DFT results

When the etch step (*Si)GeF3 + HF(g) + H2O(g) → *SiH + GeF4(g) + H2O(g) (HF breaking the last Ge-Si back bond, with H2O as the proton's relay) on mono-H-terminated Si(111), one H per top-layer Si (surface unit cell of 1.15 nm²) is calculated with ωB97M-V//r2SCAN+rVV10 (remark: r2SCAN+rVV10 missed its lab check on barriers), the activation energy from the adsorbed state is 2.22 eV, the E_TS relative to the separated reactants is 1.31 eV and the reverse activation barrier relative to the adsorbed products is 1.65 eV. When the etch step (*Ge)(*GeH)(*Si)SiH + H2O(g) → (*GeH)(*Si)SiH(OH) + *GeH (H2O breaking the Si-Ge back bond) on hydrogen-passivated Si0.5Ge0.5(100)-2×1 surface with a single H bonded to every dimer atom (attack on the 2.40 Å bond of Si, initial distances to H, Si, Ge and Ge of 1.49, 2.36, 2.40 and 2.45 Å respectively, 1.22 nm² slab cell) is calculated with r2SCAN+rVV10 (remark: this method missed its lab check on barriers; one random arrangement of the alloy), the activation energy from the adsorbed state is 1.41 eV, the E_TS (relative to separated reactants) is 1.15 eV, the reverse barrier is 1.09 eV and the overall energy barrier (largest rise from any state to a later one) is 1.41 eV. When the reaction N-H* + N-HfCl3* → (N)2HfCl2* + HCl (later ligand exchange; following N-H* + HfCl4 → N-HfCl3* + HCl; the grafted Hf is bonded to one N and three NH2 of the surface) on β-Si3N4(0001) surface with 6.0 NH2/nm² and 6.0 NH/nm² (surface cell area 1.50 nm²) is calculated with ωB97M-V//r2SCAN+rVV10 (remark: r2SCAN+rVV10 missed its lab check on barriers), the E_act is 1.26 eV, the E_a,rev (from adsorbed products) is 0.07 eV and the overall activation energy, largest rise from any state to a later one, with desorption included is 1.56 eV. We ran rev-vdW-DF2//r2SCAN+rVV10 on the reaction AcOH → OAc* + H* (by O-H scission, opening one of the surface's Si-O bonds; AcOH = acetic acid) on amorphous SiO2 with 4.1 OH per nm² (1.45 nm² cell) (remark: r2SCAN+rVV10 missed its lab check on barriers; a lower path may exist; one patch of a glass that a learned potential made; the slab has a lower form) and found that its activation barrier from the adsorbed state is 1.46 eV and its apparent activation energy relative to the separated reactants is 0.42 eV. We ran r2SCAN+rVV10 on the reaction C2H2(g) → C2H2* (addition to dangling bonds; one C atom bonds to each site) at two neighbouring top atoms (bare C and bare C) on otherwise hydrogen-terminated diamond(111) (surface cell area 0.88 nm²) (remark: this method missed its lab check on barriers; a spin crossing wasn't calculated; its electronic state is in doubt) and found that its activation energy from the adsorbed state is 0.04 eV, its reverse barrier is 4.15 eV and its overall energy barrier (largest rise from any state to a later one) is 0.04 eV. We ran rev-vdW-DF2//r2SCAN+rVV10 on the reaction thiophene → C4H3S* + H* (by C-H scission, with the H going to the surface's N) on clean TiN(100) surface (1.16 nm² surface unit cell) (remark: r2SCAN+rVV10 missed its lab check on barriers; its electronic state is in doubt) and found that its activation barrier from the adsorbed state is 1.41 eV and its apparent activation energy relative to the separated reactants is 0.51 eV. We ran ωB97M-V//r2SCAN+rVV10 on the reaction OH* + H* → O* + H2(g) (elimination from an adsorbed fragment; the group's H leaves with the other site's H) at two neighbouring top atoms (Ga-OH and Ga-H) on otherwise H-covered GaN(0001) (H on three top atoms in four, 1.05 nm² cell) (remark: not checked against measurements; the surface rearranged as it relaxed) and found that its E_act is 1.62 eV and its E_a,rev (from adsorbed products) is 0.36 eV. When the reaction H* + H* → H2(g) (recombinative desorption; both atoms leave one Ge atom) with both atoms from the first of two neighbouring top atoms that aren't dimerised (GeH-H and SnH-H) on H-passivated Ge(001)-(2×1) (surface cell area 2.56 nm²) is calculated with ωB97M-V//r2SCAN+rVV10 (remark: r2SCAN+rVV10 missed its lab check on barriers), the E_act is 1.82 eV and the E_a,rev (from adsorbed products) is 0.74 eV. When the reaction HfCp(OMe)3 → HfC8H12O3* + H* + H* (in which further bonds part too; HfCp(OMe)3 = (cyclopentadienyl)trimethoxohafnium) on pristine W(110) (1.13 nm² surface unit cell) is calculated with RPBE//r2SCAN+rVV10 (remark: r2SCAN+rVV10 missed its lab check on barriers), the activation barrier from the adsorbed state is 1.22 eV and the apparent activation energy relative to the separated reactants is 0.42 eV. When the etch step F2(g) → F (near the surface, with no covalent bond to it) + F (on its neighbour Si), with the surface's C-Si parted (the first reaction of F2 near the C-Si back bond of (*Si)3CF) on 4H-SiC(000-1), with one F on each top C atom (surface unit cell of 0.98 nm²) is calculated with rev-vdW-DF2//r2SCAN+rVV10 (remark: r2SCAN+rVV10 missed its lab check on barriers; another bond may react more easily; on the hexagonally stacked one of this polytype's two terraces), the activation energy from the adsorbed state is 0.96 eV, the E_TS relative to the separated reactants is 0.90 eV, the reverse barrier is 1.25 eV and the overall barrier (largest rise from any state to a later one) is 0.96 eV. We ran HSE06-D3(BJ)//r2SCAN+rVV10 on the reaction Hf(NO3)4 → Hf(NO3)3* + NO3* on amorphous Al2O3 with 7.2 OH per nm² (1.11 nm² cell) (remark: r2SCAN+rVV10 missed its lab check on barriers; a lower path may exist; includes a surface proton's move; one patch of a glass that a learned potential made; other bonds change too; the slab has a lower form) and found that its activation barrier from the adsorbed state is 1.79 eV. We ran r2SCAN+rVV10 on the reaction butanal → C4H7O* + H* (by C-H scission) on OH-terminated a-MoO3 (4.1 OH/nm²) as a model for molybdenum native oxide (1.46 nm² surface unit cell) (remark: this method missed its lab check on barriers; from a constrained structure, not a true saddle; its electronic state is in doubt; one patch of a glass that a learned potential made) and found that its activation barrier from the adsorbed state is 2.12 eV and its apparent activation energy relative to the separated reactants is 1.05 eV. When the etch step *MoCl4 + *Cl → MoCl5(g) (the Mo is an adatom, and takes Cl from the terrace) on Mo(110) at a terrace loading of 5.4 Cl/nm² (surface unit cell of 1.12 nm²) is calculated with rev-vdW-DF2//r2SCAN+rVV10 (remark: not checked against measurements), the E_act is 0.77 eV and the reverse activation barrier relative to the adsorbed products is 0.50 eV. We ran r2SCAN+rVV10 on the reaction N-H* + Ru(EtCp)(NC4H4) → N-Ru(NC4H4)* + EtCpH (Ru(EtCp)(NC4H4) = (ethylcyclopentadienyl)(pyrrolyl)ruthenium) on AlN(0001) with 3/4 ML NH2 and 1/4 ML NH3 on the top-layer Al atoms (1.00 nm² surface unit cell) (remark: this method missed its lab check on barriers; a higher saddle may lie on the way; a lower path may exist; crowded by its periodic images; the polar slab has an unscreened field) and found that its activation barrier from the adsorbed state is 2.59 eV and its apparent activation energy relative to the separated reactants is 1.79 eV. We ran r2SCAN+rVV10 on the ligand transfer F* + HI → I* + HF, which hands I to a top Zr atom (originally bonded to 6 F) on ZrF4(100) in the β phase (surface unit cell of 1.54 nm²) (remark: this method missed its lab check on barriers; a lower path may exist) and found that its activation energy from the adsorbed state is 0.68 eV, its E_TS relative to the separated reactants is 0.06 eV, its reverse activation barrier relative to the adsorbed products is 0.24 eV and its overall energy barrier, desorption included (largest energy rise from any state to any later state) is 0.98 eV. We ran rev-vdW-DF2//r2SCAN+rVV10 on the etch step *Al + *Br → AlBr(g) (the Al is an adatom, and takes Br from the terrace) on Al(111) at a terrace loading of 0.9 Br/nm² (surface unit cell of 1.10 nm²) (remark: not checked against measurements; the saddle may be that of another motion) and found that its ΔE‡ relative to the initial state is 0.01 eV, its reverse activation barrier relative to the adsorbed products is 0.15 eV and its overall energy barrier, desorption included (largest energy rise from any state to any later state) is 1.24 eV. We ran r2SCAN on r2SCAN+rVV10 geometries on the reaction B-O + H2O → B-OH + H-O of one molecule with one B-O bond in boron-doped amorphous silica (4 B per 15 Si, Si30B8O72 supercell) (at a representative 1.37 Å B–O bond, attacked B coordinated by 3 O, leaving O by 1 B and 1 Si, B–O–Si angle 130°) (remark: barely checked against measurements; the glass is a bond-switching model; other bonds change too; probably about 0.2 eV too low, to judge by coupled cluster on molecules) and found that its activation energy relative to the molecule's lowest-energy state next to the bond is 1.35 eV. When the reaction SiH3CH3(g) → SiH2CH3* + H* (dissociative adsorption; SiH2CH3 goes to the Ge atom and H to the Si atom) at the two atoms of one dimer (bare Si and bare Ge) on clean Si0.75Ge0.25(001)-(2×1) with a_in-plane = a_Si (ε = −1.0%) (surface cell area 2.36 nm²) is calculated with HSE06-D3(BJ)//r2SCAN+rVV10 (remark: r2SCAN+rVV10 missed its lab check on barriers; one random arrangement of the alloy), the activation energy from the adsorbed state is 0.56 eV, the TS energy vs. separated reactants is -0.22 eV, the reverse barrier is 1.86 eV and the overall energy barrier (largest rise from any state to a later one) is 0.56 eV. We ran ωB97M-V//r2SCAN+rVV10 on the reaction H2(g) + Cl* → H* + HCl(g) (exchange with a surface group; the molecule's H atom bonds to the surface group's Cl atom, and the rest of the molecule stays on the surface) at a surface Ga atom at the trench's edge on otherwise adsorbate-free β2(2×4) GaAs(001) (H bonded to a neighbouring As, A = 2.55 nm² per cell) (remark: not checked against measurements) and found that its activation energy from the adsorbed state is 1.64 eV, its TS energy vs. separated reactants is 1.49 eV, its E_a,rev (from adsorbed products) is 0.87 eV and its overall activation energy, largest rise from any state to a later one, with desorption included is 1.64 eV.